First-principles data

- ThCr2Si2-type SrCo2Si2 [I4/mmm, tetragonal], +1% (001) biaxial strain: PBEsol mean atomic volume 16 Å³ per atom
- Ag1 In1 Mg2 O4 [I-42m, tetragonal]: PBEsol G_Hill 24.78 GPa, Young's modulus (Voigt–Reuss–Hill average) 69.12 GPa, second-order elastic constant C11 121.8 GPa, second-order elastic constant C12 100.2 GPa, second-order elastic constant C13 101.8 GPa
- Ag1 Cu1 Ir2 [P4/mmm, tetragonal]: HSE06 mean atomic volume 14 Å³ per atom
- MgSnAsSb [R3m]: PBEsol+D3(BJ) (remark: doubtful: it includes the strain energy of another functional's geometry) E_f -0.1 eV atom⁻¹
- Hf1 N6 Ti5 [P-6m2, hexagonal]: PET-MAD-S 1.6 (machine-learned potential) bulk elastic modulus 254 GPa
- In1 O6 Sc1 Zn3 [R3m, rhombohedral], at p = 4 GPa: evGW0@r2SCAN computed E_g (direct) 3.398 eV
- Al1 Hf1 N2 Y1 [C2/m, monoclinic]: optB86b-vdW (remark: doubtful: it includes the strain energy of another functional's geometry) E_f -1.4 eV atom⁻¹
- As1 Ba5 P7 [Cm, monoclinic], in the unit cell of Ca5AsP7: WC (remark: doubtful: the gap is so narrow that the bands may be crossed or inverted) computed E_g (direct) 0.155 eV
- Ag1 Bi1 Se1 [Pnma, orthorhombic]: HSE06 computed E_g (direct) 0.212 eV
- Ag1 Al1 Ca1 Zn2 [Imm2, orthorhombic]: vdW-DF3-opt2 computed electronic band gap 0.0 eV
- Ga5 In2 P7 [R3m, rhombohedral]: MACE-MPA-0+D3(BJ) (machine-learned potential) mean atomic volume 22 Å³ per atom
- SrIrZn2 [R3m]: PBEsol lowest q = 0 optical phonon frequency ν_opt (minus sign if imaginary) 66.04 cm⁻¹, basal-plane resistivity due to electron-phonon scattering at 300 K 24.04 micro-ohm cm, phonon-limited resistivity along the c axis at 300 K 74.32 micro-ohm cm, electron-phonon interaction constant lambda 0.449, electron mean free path λ (300 K) 6.780 nm